{"formula": "Mg2HfTi2C2O3", "sg": "R-3m, no. 166", "xc": "r²SCAN", "formation enthalpy [eV/atom]": -2.1}